DFT results

Compound, Symmetry, Method, Result
RuCo2HfB, "P4/mmm, no. 123", DFT-r2SCAN, avg. Bader vol. (Hf) 12.6 Å^3; avg. Bader vol. (Co) 12.4 Å^3; avg. Bader vol. (Ru) 16.7 Å^3; avg. Bader vol. (B) 7.0 Å^3
Rh8W, "I4/mmm, no. 139", DFT-r2SCAN, avg. Bader vol. (W) 12.4 Å^3; avg. Bader vol. (Rh) 14.1 Å^3
LuPdAl, P-62m, DFT-r2SCAN, avg. Bader vol. (Lu) 14.9 Å^3; avg. Bader vol. (Pd) 28.5 Å^3; avg. Bader vol. (Al) 13.3 Å^3
C14H16N2O8Zn, "P-1, no. 2", r2SCAN+rVV10, avg. Bader vol. (N) 9.7 Å^3; avg. Bader vol. (H) 4.3 Å^3; avg. Bader vol. (Zn) 8.8 Å^3; avg. Bader vol. (C) 8.9 Å^3; avg. Bader vol. (O) 16.0 Å^3
InLi5Cl8, "F-43m, no. 216", DFT-r2SCAN, avg. Bader vol. (Li) 3.7 Å^3; avg. Bader vol. (In) 17.5 Å^3; avg. Bader vol. (Cl) 32.2 Å^3
C12H16N2NiO8, P-1, r2SCAN+rVV10, avg. Bader vol. (N) 12.0 Å^3; avg. Bader vol. (H) 3.6 Å^3; avg. Bader vol. (Ni) 8.9 Å^3; avg. Bader vol. (C) 8.9 Å^3; avg. Bader vol. (O) 16.3 Å^3
weberite-type Na2Te2O7, -, DFT-r2SCAN, avg. Bader vol. (Na) 8.6 Å^3; avg. Bader vol. (Te) 8.6 Å^3; avg. Bader vol. (O) 14.7 Å^3
GaMo2C MAX phase, "P63/mmc, no. 194", DFT-r2SCAN, avg. Bader vol. (Mo) 13.8 Å^3; avg. Bader vol. (Ga) 16.2 Å^3; avg. Bader vol. (C) 9.1 Å^3
Zn4Cu4Ca, "I4/m, no. 87", DFT-r2SCAN, avg. Bader vol. (Ca) 16.1 Å^3; avg. Bader vol. (Cu) 14.6 Å^3; avg. Bader vol. (Zn) 18.0 Å^3
NpPbNa2S4, "P2/m, no. 10", DFT-r2SCAN, avg. Bader vol. (Na) 9.8 Å^3; avg. Bader vol. (Pb) 24.1 Å^3; avg. Bader vol. (Np) 19.5 Å^3; avg. Bader vol. (S) 32.7 Å^3
NiP2O7, "P-1, no. 2", r2SCAN+U, avg. Bader vol. (Ni) 8.3 Å^3; avg. Bader vol. (P) 2.8 Å^3; avg. Bader vol. (O) 15.5 Å^3
IrNi2Ti, "P4/mmm, no. 123", DFT-r2SCAN, avg. Bader vol. (Ti) 8.6 Å^3; avg. Bader vol. (Ni) 11.6 Å^3; avg. Bader vol. (Ir) 18.1 Å^3
Bi6O8F, "R-3, no. 148", DFT-r2SCAN, avg. Bader vol. (Bi) 21.0 Å^3; avg. Bader vol. (O) 14.3 Å^3; avg. Bader vol. (F) 15.2 Å^3
SnFe5, "C2/m, no. 12", DFT-r2SCAN, avg. Bader vol. (Fe) 12.3 Å^3; avg. Bader vol. (Sn) 17.1 Å^3
Zr3Al5, Pmmm, DFT-r2SCAN, avg. Bader vol. (Zr) 17.2 Å^3; avg. Bader vol. (Al) 19.0 Å^3
Zn3Cu8Ni, "Pm, no. 6", DFT-r2SCAN, avg. Bader vol. (Ni) 11.8 Å^3; avg. Bader vol. (Cu) 11.8 Å^3; avg. Bader vol. (Zn) 11.9 Å^3